[r2SCAN+D3(BJ)] Zn2Cd3Mg3S8 in P-4, point defect Be_Mg (site 1 of 2), 1 in 6: substitutional energy = 1.2 eV
[r²SCAN] zinc metasilicate ilmenite, point defect W_Si, 1 in 8: substitutional energy = 4.8 eV
[GGA-PBEsol] Ti2Pd9Al in P4/mmm, Sn substituting for Al, 1 in 4: substitutional energy = 0.5 eV
[LDA] Y3Ru2Au in P4/mmm, Li substituting for Au, 1 in 4 (remark: doubtful: it includes the strain energy of another functional's geometry): substitutional energy = 1.5 eV